First-principles data

Compound & Space group & System & Functional & Remark & Formation enthalpy [eV] \\
\hline
Sc2CoSi2 & P4/mbm & Co_Si (q = 0) center, pure-element reservoirs, 30-atom supercell & r2SCAN+rVV10 & - & 2.21 \\
Ta4Cu3 & P6/mmm & V_Ta (q = 0) center (14-fold site), 28-site supercell, μ_Cu at the Cu-rich limit & PET-OMAD-S (machine-learned potential) & - & 2.16 \\
SrCaZn2As3 & P-1 & V_As (q = 0) center (7-fold site), pure-element reservoirs, 28-atom supercell & r2SCAN+SOC & doubtful: it includes the strain energy of another functional's geometry & 3.15 \\
Sn6GeSi5 & P3m1 & V_Sn (q = 0) center (site 3 of 6), pure-element reservoirs, 36-atom supercell & DFT (PBEsol) & doubtful: it includes the strain energy of another functional's geometry & -0.20 \\
YInSe2 & R3m & V_Y (q = 0) center, pure-element reservoirs, 28-atom supercell & r2SCAN meta-GGA & - & 4.77 \\
BaBr2 & P31m & V_Ba (q = 0) center (site 2 of 2), 27-site supercell, μ_Br at the Br-rich limit & vdW-DF-C09 & doubtful: it includes the strain energy of another functional's geometry & 0.74 \\
Ca3Lu4O9 & R3 & neutral Lu interstitial, 32-atom cell, from the pure elements & SevenNet-l3i5 (machine-learned potential) & - & 2.48 \\
AuBiO2 & C2/m & V_Bi (q = 0) center, pure-element reservoirs, 32-atom supercell & r2SCAN meta-GGA & - & 4.42 \\